Simulation summary

crystal & space group & system & method & result & experiment \\
\hline
tetragonal La2Ir4GaAs3 & #115 & - & r²SCAN & unit cell dimension a 4.243 angstrom; c lattice constant 10.32 angstrom & - \\
rhombohedral Sr3Lu4O9 & #146 & - & r²SCAN & unit cell dimension a 5.861 angstrom; c lattice constant 24.70 angstrom & - \\
tetragonal Ti2Sn & #139 & - & r²SCAN & unit cell dimension a 3.471 angstrom; c lattice constant 9.078 angstrom & - \\
monoclinic Ca3Zn2As4 & #12 & gallium on the zinc site, 1 of 8 replaced & r²SCAN & unit cell dimension a 15.39 angstrom; b-axis lattice constant 4.178 angstrom; c lattice constant 6.755 angstrom; average bond length at the dopant site (4 nearest neighbors) 2.525 angstrom; relative change in volume per atom 0.130 % & - \\
orthorhombic ordered In0.4Ga0.6P0.2As0.8 & #44 & - & HSE06 & unit cell dimension a 4.096 angstrom; b-axis lattice constant 20.53 angstrom; c lattice constant 5.827 angstrom; crystal density 5.217 g cm⁻³; nearest-neighbor distance averaged over all atoms 2.471 angstrom; shortest interatomic distance 2.420 angstrom & - \\
monoclinic BaIn2O4 & #11 & - & r²SCAN & unit cell dimension a 6.379 angstrom; b-axis lattice constant 4.352 angstrom; c lattice constant 8.089 angstrom & - \\
trigonal SrRuNiO6 & #149 & manganese on the ruthenium site, x_Mn = 12.5% & GGA-PBEsol & unit cell dimension a 4.986 angstrom; c lattice constant 5.305 angstrom; average bond length at the dopant site (6 nearest neighbors) 1.833 angstrom; relative change in volume per atom -0.745 % & - \\
monoclinic Co7Pt3 & #12 & - & GGA-PBEsol & unit cell dimension a 13.08 angstrom; b-axis lattice constant 3.643 angstrom; c lattice constant 5.134 angstrom; crystal density 13.83 g cm⁻³; nearest-neighbor distance averaged over all atoms 2.509 angstrom; lattice angle β of the conventional cell 101.6 degrees & - \\
rhombohedral Hf2Nb2TiC5 & #166 & zirconium on the hafnium site, x_Zr = 25% & r²SCAN & unit cell dimension a 3.201 angstrom; c lattice constant 39.11 angstrom; average bond length at the dopant site (6 nearest neighbors) 2.315 angstrom; relative change in volume per atom 0.507 % & - \\
cubic Nb2VMo & #216 & - & r²SCAN & unit cell dimension a 6.364 angstrom; crystal density 8.573 g cm⁻³; nearest-neighbor distance averaged over all atoms 2.756 angstrom; shortest interatomic distance 2.756 angstrom & - \\
Ga4Al4N7As & Cm & B substituting for Al (site 1 of 4), 1 in 8 & r²SCAN & unit cell dimension a 21.47 angstrom; b-axis lattice constant 3.265 angstrom; c lattice constant 5.619 angstrom; average bond length at the dopant site (4 nearest neighbors) 1.801 angstrom; relative change in volume per atom -1.814 % & - \\
hexagonal CsIrS2 & #194 & - & r²SCAN & unit cell dimension a 3.761 angstrom; c lattice constant 14.60 angstrom; crystal density 7.228 g cm⁻³; nearest-neighbor distance averaged over all atoms 2.661 angstrom; shortest interatomic distance 2.427 angstrom & - \\
monoclinic LaAsP & #14 & - & r²SCAN & unit cell dimension a 4.172 angstrom; b-axis lattice constant 6.859 angstrom; c lattice constant 10.58 angstrom; lattice angle β of the conventional cell 106.2 degrees & - \\
rhombohedral Ba2LaTaO6 & #148 & cadmium on the lanthanum site, 1 of 4 replaced & r²SCAN & unit cell dimension a 6.098 angstrom; c lattice constant 14.78 angstrom; average bond length at the dopant site (6 nearest neighbors) 2.303 angstrom; relative change in volume per atom -2.050 % & - \\
C14 Laves phase Na2Ba & P63/mmc & In substituting for Na (site 1 of 2), 1 in 24 & r²SCAN & unit cell dimension a 7.306 angstrom; c lattice constant 11.84 angstrom; average bond length at the dopant site (6 nearest neighbors) 3.533 angstrom; relative change in volume per atom -3.157 % & - \\
Ba2Ag4SbAs3 & C222 & Sn substituting for As (5-fold site), 1 in 9 & GGA-PBEsol & unit cell dimension a 6.547 angstrom; b-axis lattice constant 6.529 angstrom; c lattice constant 11.07 angstrom; average bond length at the dopant site (5 nearest neighbors) 2.768 angstrom; relative change in volume per atom 1.384 % & - \\
trigonal ordered Mg0.375Zn0.625S & #156 & nitrogen on the sulfur site (site 5 of 8), 1 of 24 replaced & r²SCAN & unit cell dimension a 3.845 angstrom; c lattice constant 25.27 angstrom; average bond length at the dopant site (4 nearest neighbors) 2.034 angstrom; relative change in volume per atom -2.275 % & - \\
cubic Ti2C & - & barium on the titanium site, x_Ba = 3.12% & r²SCAN & unit cell dimension a 8.682 angstrom; average bond length at the dopant site (3 nearest neighbors) 2.675 angstrom; relative change in volume per atom 2.139 % & - \\
trigonal TaSi2 & #153 & copper on the silicon site, 1 of 18 replaced & r²SCAN & unit cell dimension a 4.776 angstrom; c lattice constant 6.580 angstrom; average bond length at the dopant site (14 nearest neighbors) 2.827 angstrom; relative change in volume per atom 0.216 % & - \\
BaCoSi2 & Pmmn & - & r²SCAN & unit cell dimension a 3.874 angstrom; b-axis lattice constant 6.452 angstrom; c lattice constant 6.472 angstrom; crystal density 5.183 g cm⁻³; nearest-neighbor distance averaged over all atoms 2.564 angstrom; shortest interatomic distance 2.320 angstrom & - \\
rhombohedral In2O3 & #148 & - & HSE06 & unit cell dimension a 5.536 angstrom; c lattice constant 15.16 angstrom; crystal density 6.875 g cm⁻³; nearest-neighbor distance averaged over all atoms 2.115 angstrom; shortest interatomic distance 2.099 angstrom & In2O3 (cubic bixbyite, Ia-3): density = 7.1 g/cm³ \\
geikielite (MgTiO3) & R-3 & Au substituting for Mg, 1 in 8 & r²SCAN & unit cell dimension a 5.095 angstrom; c lattice constant 14.03 angstrom; average bond length at the dopant site (6 nearest neighbors) 2.256 angstrom; relative change in volume per atom 2.280 % & - \\
high-pressure clinoenstatite (MgSiO3) & C2/c & Pb substituting for Si, 25% Pb & HSE06 & unit cell dimension a 9.661 angstrom; b-axis lattice constant 9.071 angstrom; c lattice constant 5.157 angstrom; average bond length at the dopant site (4 nearest neighbors) 2.034 angstrom; relative change in volume per atom 7.951 % & - \\
B1 PbSe & - & yttrium on the lead site, 1 of 16 replaced & r²SCAN & unit cell dimension a 6.165 angstrom; average bond length at the dopant site (6 nearest neighbors) 2.928 angstrom; relative change in volume per atom -0.596 % & - \\
tetragonal Hf4NiSn & #124 & germanium on the tin site, 1 of 4 replaced & r²SCAN & unit cell dimension a 6.610 angstrom; c lattice constant 5.422 angstrom; average bond length at the dopant site (10 nearest neighbors) 2.863 angstrom; relative change in volume per atom -1.931 % & - \\
monoclinic GaAl2N3 & #12 & phosphorus on the nitrogen site (site 1 of 4), 1 of 18 replaced & r²SCAN & unit cell dimension a 12.86 angstrom; b-axis lattice constant 2.948 angstrom; c lattice constant 5.895 angstrom; average bond length at the dopant site (6 nearest neighbors) 2.248 angstrom; relative change in volume per atom 5.084 % & - \\
orthorhombic GeSiC3 & #44 & boron on the carbon site (next to 3 C), 1 of 30 replaced & r²SCAN & unit cell dimension a 2.832 angstrom; b-axis lattice constant 15.99 angstrom; c lattice constant 4.412 angstrom; average bond length at the dopant site (3 nearest neighbors) 1.699 angstrom; relative change in volume per atom 0.454 % & - \\
HfTiMoC2N & Imm2 & - & r²SCAN & unit cell dimension a 3.134 angstrom; b-axis lattice constant 4.342 angstrom; c lattice constant 9.548 angstrom; crystal density 9.209 g cm⁻³; nearest-neighbor distance averaged over all atoms 2.148 angstrom; average distance between Hf and its 6 nearest neighbours 2.232 angstrom & - \\
cubic NaBa4Ta3O12 & #229 & - & HSE06 & unit cell dimension a 8.276 angstrom; crystal density 7.658 g cm⁻³; nearest-neighbor distance averaged over all atoms 2.168 angstrom; average distance between Ba and its 12 nearest neighbours 2.929 angstrom & - \\
monoclinic LaAlGeO5 & #15 & - & r²SCAN & unit cell dimension a 6.677 angstrom; b-axis lattice constant 8.910 angstrom; c lattice constant 6.892 angstrom & - \\
cubic LiTiIrSi & #216 & magnesium on the lithium site, 1 of 16 replaced & r²SCAN & unit cell dimension a 5.966 angstrom; average bond length at the dopant site (8 nearest neighbors) 2.641 angstrom; relative change in volume per atom 0.526 % & - \\
Au5BiS4 & P-1 & As substituting for S (2-fold site), 1 in 12 & r²SCAN & unit cell dimension a 4.332 angstrom; b-axis lattice constant 7.763 angstrom; c lattice constant 7.695 angstrom; average bond length at the dopant site (2 nearest neighbors) 2.399 angstrom; relative change in volume per atom 1.868 % & - \\